{"formula": "ditantalum silicide (Ta₂Si)", "sg": "I4/mcm", "case": "Ru_Ta, 1 of 16 replaced", "xc": "r²SCAN", "density of states within about 0.4 eV of the Fermi level [states/eV per atom]": 0.547}
{"formula": "Sc₈PdCu₂", "sg": "C2/m", "xc": "r2SCAN+D3(BJ)-ATM", "density of states within about 0.4 eV of the Fermi level [states/eV per atom]": 0.840}
{"formula": "Hf₂TiTaN", "sg": "P4/mmm", "case": "Ti_Ta⁰, supercell size: 30 atoms", "xc": "vdW-DF3-opt1", "density of states within about 0.4 eV of the Fermi level [states/eV per atom]": 0.808}
{"formula": "Ba₂Cd₂Sb₃", "sg": "C2/m", "case": "In_Cd (site 1 of 2), 1 of 8 replaced", "xc": "GGA-PBEsol", "remark": "doubtful: it relaxed to a cell whose proportions differ from the given one's by over 8%", "density of states within about 0.4 eV of the Fermi level [states/eV per atom]": 0.223}
{"formula": "Ta3NbSe8", "sg": "P-3m1", "xc": "r2SCAN+D3(BJ)", "density of states within about 0.4 eV of the Fermi level [states/eV per atom]": 0.495, "energy of mixing from TaSe2 and NbSe2 in the P-3m1 structure [meV/atom]": -2.071}
{"formula": "Hf₂TiTe₆", "case": "Ti_Te⁰ (next to 3 Hf) in a sheet, supercell size: 27 atoms", "xc": "r²SCAN", "density of states within about 0.4 eV of the Fermi level [states/eV per atom]": 0.585}
{"formula": "ordered Mg₀.₁₂₅Cd₀.₆₂₅Hg₀.₂₅Te", "sg": "Pm", "xc": "v2-sregTM", "density of states within about 0.4 eV of the Fermi level [states/eV per atom]": 0.345}
{"formula": "6R-tantalum disulfide", "sg": "R3m", "case": "vanadium at the Ta position (site 2 of 2), 1 of 8 replaced", "xc": "HSE06+D3(BJ)", "density of states within about 0.4 eV of the Fermi level [states/eV per atom]": 0.253, "spin polarisation near the Fermi level [%]": 6.03, "net spin moment of the cell [μB]": 2.394, "largest spin moment on one atom [μB]": 1.813}
{"formula": "PtAuCuIn", "sg": "I-4m2", "case": "Fe_Pt, 1 of 8 replaced", "xc": "GGA-PBEsol", "density of states within about 0.4 eV of the Fermi level [states/eV per atom]": 0.355, "spin polarisation near the Fermi level [%]": -14.02, "largest spin moment on one atom [μB]": 2.486}
{"formula": "ScZnIn", "sg": "P31m", "xc": "r²SCAN", "density of states within about 0.4 eV of the Fermi level [states/eV per atom]": 0.586}
{"formula": "Ba₈SrPt₄", "sg": "P-1", "case": "Baᵢ⁰, supercell size: 26 atoms", "xc": "AM05", "density of states within about 0.4 eV of the Fermi level [states/eV per atom]": 0.602}
{"formula": "Pt₅In", "sg": "P-62m", "xc": "r²SCAN", "density of states within about 0.4 eV of the Fermi level [states/eV per atom]": 0.964}